DFT (r2SCAN) predicts that an O atom (bonded to 1 Ga and 2 Zn; 3.04 Å from the defect) at interstitial H (charge +1; as a hydroxyl; nearest metals In at 2.6 Å, Zn at 2.7 Å, In at 2.8 Å, In at 2.8 Å and Ga at 2.9 Å) in amorphous In-Ga-Zn-O (In:Ga:Zn = 5:1:6) (remark: not checked against measurements; a learned potential made the glass; without the cell's charged background, about 0.2 eV higher per unit of positive charge; with the core hole its sign may differ) has a ΔE<sub>B</sub>(O 1s, initial state) with respect to the pristine-film O average of -0.12 eV and an initial-state contribution to the O 1s binding energy shift, referenced to the same atom with no defect present of 0.02 eV. HISS gives O_i point defect near the interface of a-HfO<sub>2</sub> on a-Al<sub>2</sub>O<sub>3</sub> (1.7 Å into the amorphous Al2O3 from interface 1, bonded to 2 Al + 1 Hf at charge +2, bonded to 3 Al at charge -2, Fermi level at the VBM of amorphous HfO2, against O2 molecules) (remark: one site in one model; not checked against measurements) a ΔH<sub>f</sub> (q = 0) of 0.77 eV. ωB97M-V with measured sublimation enthalpies and rev-vdW-DF2's formation energy of the solid predicts that the reaction Co(iPr-amd)2(g) + 4 SiH2Cl2(g) → CoSi2(s) + 2 SiHCl3(g) + 4 CH3CCH(g) + 2 CH3CN(g) + 8 H2(g) + N2(g) + 2 HCl(g) (iPr-amd: N,N'-diisopropylacetamidinate) (remark: this method missed its lab check) has a ΔH(298 K) of reaction of 10.88 eV. r2SCAN on HSE06 geometries predicts that the S<sub>O</sub>–Be<sub>Ga</sub> pair in beta-gallium oxide (space group C2/m) (charge 0, spin 1/2, on the Ga site with 4 O at a mean 1.84 Å and the O site with 3 Ga at a mean 1.91 Å, about Cs symmetry, nucleus: O with 3 Ga at 1.84 to 1.95 Å, 2.89 Å from the atom with the most spin, mean of 2 alike) (remark: this charge is never the stable one; in a test radical the isotropic part was over 25% off the all-electron value) has an isotropic part of the ¹⁷O hyperfine tensor of -15.6 MHz and an anisotropic ¹⁷O hyperfine coupling constant b (A∥ = a + 2b) of -7.98 MHz. DFT (LDA) predicts that wurtzite Zn<sub>0.67</sub>Mg<sub>0.33</sub>O:Si with 2.08% cation-site substitution and 2.08% of cation sites vacant for charge compensation (stress-free, one quasi-random Zn30Mg16SiO48 cell, single domain) (remark: the same calculation in r2SCAN+rVV10 missed its lab check) has a piezoelectric tensor component d<sub>33</sub> of 16.2 pm/V, a piezoelectric tensor component d<sub>31</sub> of -7.7 pm/V, a piezoelectric tensor component d<sub>15</sub> of -12.4 pm/V and a piezoelectric strain coefficient d33,f of a laterally clamped film, along c of 7.76 pm/V. LAK on r2SCAN geometries gives an O atom (bonded to 3 In; 3.60 Å from the defect) at an O vacancy (charge 0; the missing O was bonded to 3 In and 1 Zn; nearest metals Zn at 1.6 Å, In at 2.0 Å, In at 2.0 Å, In at 2.9 Å and In at 3.1 Å) in a-InZnO (In:Zn = 1:1) (remark: such values missed their lab check; a learned potential made the glass) an electric quadrupole coupling constant C_Q of the O-17 nucleus of 4.12 MHz. harmonic transition-state theory on rev-vdW-DF2 predicts that the decomposition of surface-bound CHCOH to surface-bound CHCO and hydrogen adatom on Rh(100) (remark: this method missed its lab check on barriers) has a log10 k<sub>fwd</sub> (s⁻¹) at 200 °C of 4.2, a log10 k<sub>fwd</sub> (s⁻¹) at 300 °C of 5.8, a log10 k<sub>fwd</sub> (s⁻¹) at 400 °C of 7.0, a log10 k<sub>b</sub> (s⁻¹ per site, unit coverages) at 300 °C of 4.9 and a reactive sticking coefficient at 300 °C (log10) of 0.0. ωB97M-V//ωB97X-D3(BJ) predicts that the gas-phase abstraction by NH<sub>2</sub> from Ir(N,N'-dimethylacetamidinate)(CO)<sub>2</sub>, giving Ir(CH<sub>3</sub>NC(CH<sub>2</sub>)NCH<sub>3</sub>)(CO)<sub>2</sub> + NH<sub>3</sub> (Me-amd: N,N'-dimethylacetamidinate) (remark: this method missed its lab check on transition metals' reaction enthalpies) has a 298 K reaction enthalpy of -44.2 kJ/mol, a reaction Gibbs free energy (T = 100 °C, p = 1 bar) of -42.9 kJ/mol, a reaction Gibbs free energy (T = 200 °C, p = 1 bar) of -43.0 kJ/mol, a reaction Gibbs free energy (T = 300 °C, p = 1 bar) of -43.3 kJ/mol and a reaction Gibbs free energy (T = 400 °C, p = 1 bar) of -43.6 kJ/mol. optB88-vdW//rev-vdW-DF2 predicts that atomic O adsorbed on Mo(110) precovered with 1.8 CH2CHCHCH2 per nm² (1.12 nm² cell) (remark: the same calculation in rev-vdW-DF2 missed its lab check on clean surfaces; the layer has a lower arrangement that the search missed) has an energy of formation from H<sub>2</sub>O(g) and H<sub>2</sub>(g) of -2.00 eV and a ΔE<sub>ads</sub> relative to the clean surface (positive = weaker adsorption) of -0.08 eV. r2SCAN+rVV10 gives MoF6 adsorbed on bare GaN(10-10) (coverage 1.01 per nm², intact) (remark: not checked against measurements) an electronic adsorption energy ΔE<sub>ads</sub>, exothermic negative of -2.93 eV. HSE06 at r2SCAN's lattice predicts that the H<sub>i</sub>–Ta<sub>Hf</sub> pair in polar orthorhombic hafnium oxide (space group Pca2<sub>1</sub>) (charge -2, C1 symmetry, local vibrational mode: the highest of 3) has a harmonic wavenumber of 1888 cm^-1. r2SCAN+rVV10 on r2SCAN geometries predicts that the recoil ejection of WF from the surface of initially clean W(110) with 4.7 F atoms added per nm² (kick along the outward normal to the group WF as a whole with ligands that it shared with its neighbours, which has 10 W-W, 1 W-F and 1 F-W bonds to the surface and whose W lies 1.52 Å below the highest atom, 0.85 nm² cell at 0 K) (remark: the same calculation in r2SCAN missed its lab check on differences between elements' cohesive energies) has a single-point removal energy of neutral WF with no geometry optimization of 10.33 eV. DFT (PBEsol) gives a single Sn adatom on bare Si(100), with buckled dimers (p(2×2)) (remark: the same calculation in r2SCAN+rVV10 missed its lab check on barriers; probably depends on the cell's size; assumes that the spin changes freely along the path) an adatom migration barrier for hopping in the second most favorable direction of 0.526 eV. DFT (r2SCAN) predicts that (Zn, Mo) co-doped monoclinic ZrO<sub>2</sub> (P21/c) with 6.25% Zn and 6.25% Mo on the cation sites (stress-free, one quasi-random Zr28Zn2Mo2O64 cell) (remark: not checked against measurements) has an average high-frequency dielectric constant ε<sub>∞</sub> of 5.07. G0W0@r2SCAN + r2SCAN relaxation energies gives Ge on Se's site in zinc-blende ZnSe (space group F-43m) (remark: a charge may not be stable; an unsure finite-size correction; may be too deep; the host's gap may be too narrow; not converged with the cell's size; not checked against measurements) a (2+/4+) level relative to the valence band maximum of 0.24 eV. PBEsol with a finer k-mesh on r2SCAN+rVV10 geometries gives a shorted capacitor of wurtzite Ga0.67Sc0.33N (0001) between Mo(110) electrodes (8 cation planes thick, ordered alloy with zigzag chains of the rarer cation, bcc Mo strained to fit the film, single domain) (remark: the same calculation in HSE06 missed its lab check; the electrode is strained by up to 5.2%; an interface reacted) a conduction-band offset from the electrode Fermi level (P away from the interface) of 1.09 eV, an E<sub>C</sub> − E<sub>F</sub> at the interface that the polarisation points towards of 1.18 eV, an E<sub>F</sub> − E<sub>V</sub> at the interface that the polarisation points away from of 1.94 eV and a hole barrier Φ<sub>h</sub> at the interface with positive bound polarization charge of 1.85 eV. DFT (r2SCAN) predicts that He migration by the interstitial mechanism in Ta (space group P42/mnm) (at the highest saddle for diffusion along [001], He next to 5 Ta) has a minimum He-Ta distance of 2.01 Å, a distance from He to the nearest ideal Ta lattice site of 1.82 Å and a site-to-site distance d for the He jump of 2.00 Å. PBEsol ΔSCF on r2SCAN+rVV10 geometries gives a Hf atom (in C8H26HfN4; bonded to 4 N, and to 2 O of the surface) of reacted Hf(NMe2)4 (turned into C8H26HfN4 (with H2 from the slab, on O)) on OH-terminated amorphous Ta<sub>2</sub>O<sub>5</sub> (4.7 OH nm⁻²) (coverage 0.79 per nm²) (remark: not checked against measurements; one small patch, and a learned potential made the glass; the surface is metastable, as it has a lower form; other products may be lower; less sure for a transition metal in a compound) a Hf 4f7/2 binding energy shift relative to Hf bonded to 4 N in gas-phase Hf(NMe2)4 of 0.68 eV. r2SCAN+rVV10 predicts that the reaction Se-Se + HF → Se-F + H-Se of one molecule with one Se-Se bond in As<sub>2</sub>Se<sub>3</sub> in non-crystalline form (at one 2.37 Å bond picked as typical, with the attacked Se bonded to 1 Se and 1 As, and the leaving Se to 1 Se and 1 As at an angle of 90° to the bond) (remark: a learned potential made the glass; other bonds change too) has a ΔE<sub>ZPE</sub> at the TS (vs. free gas + empty glass) of -0.06 eV. r2SCAN ΔSCF on r2SCAN+rVV10 geometries predicts that an O atom (bonded to C, and to Ru of the surface; one of 3 alike) of intact adsorbed Cr(CO)6 on bare (0001)-oriented ruthenium surface (coverage 0.99 per nm²) (remark: not checked against measurements; at best metastable, as a reacted form is lower) has a BE(O 1s) + Φ(adsorbate-free surface) − BE(O 1s, O bonded to C in Cr(CO)<sub>6</sub> gas) of -4.05 eV, an O 1s BE shift, initial-state part (adsorbate-free surface WF added, reference: O bonded to C in gas-phase Cr(CO)<sub>6</sub>) of -0.90 eV and an electronic relaxation part of the work-function-corrected oxygen 1s XPS shift vs. O attached to C in Cr(CO)<sub>6</sub> vapour (Φ of the adsorbate-free surface added) of -3.15 eV. PBE0-D3(BJ)/SMD//B3LYP-D4 gives aqueous-phase scission of the silicon–germanium bond in SiH<sub>2</sub>(OH)-GeH<sub>3</sub> (a molecular model for SiGe) by the F⁻ ion (3 further explicit waters, etchant at 1 mol/L, associative path) (remark: this method missed its lab check; the change with temperature is unreliable; rough, as its top isn't a saddle; ωB97M-V's barriers for Ge and SiGe are far above those from measured etch rates) a base-10 logarithm of the per-bond Eyring rate in s⁻¹ at 80 °C and an etchant concentration of 1 mol L⁻¹ of 5.8. PBEsol ΔSCF on HSE06 geometries predicts that a Si atom (bonded to 4 O at 1.59 to 1.85 Å; 2.7 Å from the defect's centre; 5.6 Å into the amorphous SiO2 from the interface) at an O vacancy (charge +2; 5.5 Å into the amorphous SiO2 from the interface) in a stack of SiO<sub>2</sub>/GaN(1-100) (remark: atoms' shifts narrowly missed their lab check; one small model of the interface; the frozen core made Si's shifts 12% too large in test molecules) has a Si 2p binding energy shift with respect to the same atom without the defect of 2.33 eV, an initial-state contribution to the Si 2p core-level shift relative to the same atom without the defect of 2.56 eV and a ΔE<sub>B</sub>^final(Si 2p), screening term only, vs. the same atom without the defect of -0.23 eV. optB88-vdW//rev-vdW-DF2 predicts that CF<sub>3</sub>C(O)<sub>2</sub>CHC(CF<sub>3</sub>)O* → hfac* + O* on Ir(100) (hfac: hexafluoroacetylacetonate) (remark: the same calculation in rev-vdW-DF2 missed its lab check) has a forward activation barrier from the adsorbed reactant of 0.27 eV. r2SCAN+rVV10 with HSE06 band edges gives the point defect Hf<sub>Mg</sub> in MgZnSe<sub>2</sub> (space group P-4m2) (an ordered alloy, with the pure elements as reservoirs) (remark: not checked against measurements) a defect formation energy with E<sub>F</sub> halfway between the VBM and CBM of 1.07 eV and a thermodynamically stable charge state at E<sub>F</sub> = E<sub>VBM</sub> + E<sub>g</sub>/2 of 2 e.